Calculated properties

| compound | space group | system | theory | lowest optical-branch frequency at the BZ center (negative for an imaginary mode) [cm⁻¹] |
|---|---|---|---|---|
| Kr | P63/mmc | +2% uniaxial strain along [1-100] | HSE06+D3 | 17.17 |
| BaCoSn3 | I4mm | - | SevenNet-l3i5 (machine-learned potential) | 61.31 |